Simulation summary

* threefold-coordinated Si atom (O_3≡Si•) near the interface of SiO2 on Si(001) (model 2), 2.6 Å into the amorphous SiO2 from interface 1, total charge 0, reaction: among the atoms of Si• + HCl, a step that breaks H-Cl and Si-H and forms Si-H and Si-Cl: LC-ωPBE (remark: one path at one site in one model; the dangling bond's spin starts on another atom; not checked against measurements) initial-state energy on the reaction path, measured from the bare neutral dangling bond and isolated HCl -0.27 eV, final-state energy relative to the isolated neutral dangling bond and gas-phase HCl -0.11 eV, reaction energy for infinitely separated reactants and products -0.14 eV
* gaseous ZnMe2(NCMe), name: (acetonitrile)dimethylzinc: ωB97M-V//ωB97X-D3(BJ) (remark: not checked against measurements; the ion is at best metastable; a dipole-bound anion wouldn't show in this basis) adiabatic electron affinity E_ea -0.16 eV
* Al(CH2CHCH2)(N(CH3)2)* → Al(CH2CHCH2)* + N(CH3)2* on Al/Co-terminated CoAl(110): RPBE//rev-vdW-DF2 (remark: this method puts whole depositions too far uphill) ΔE_rxn (species adsorbed separately) 0.41 eV
* antipolar Pbca phase of Hf0.5Zr0.5O2 with Mg substituted on 3.12% of the cation sites and 1.56% of the O sites vacant for charge compensation, clamped to the polar phase's (111) plane at 0% biaxial strain, in its own lowest orientation, one quasi-random Zr16Hf15MgO63 cell: HSE06 on r2SCAN+rVV10 geometries (remark: not checked against measurements) calculated electronic band gap (counting any defect levels) 5.42 eV